Simulation summary

We ran r2SCAN meta-GGA on IrSc2O6 [P42/mnm, #136] and found that its magnitude of the Ir quadrupole coupling constant is 35.8 MHz and its Ir NQR frequency ν_NQR (highest line) is 17.9 MHz.

When Fe2HgCsCl8 [C2, #5] is calculated with HSE06 hybrid DFT, the calculated VBM–CBM gap is 0.31 eV.

When ScLaO2S [P4mm, #99] is calculated with GW (G0W0@r²SCAN), the calculated minimum direct energy gap is 5.53 eV, the calculated band gap with SOC is 4.94 eV and the calculated smallest same-k valence-to-conduction gap with SOC is 5.49 eV.

We ran r2SCAN meta-GGA on PtIrHf2 [Cmcm, #63] and found that its zz component of the Ir electric-field-gradient tensor in its principal axis system is -13.9 ×10²¹ V/m², its electric field gradient asymmetry η at the iridium nucleus is 0.81, its magnitude of the Ir quadrupole coupling constant is 275 MHz, its Ir NQR frequency ν_NQR (highest line) is 152 MHz, its zz component of the Pt electric-field-gradient tensor in its principal axis system is 8.29 ×10²¹ V/m² and its electric field gradient asymmetry η at the platinum nucleus is 0.98.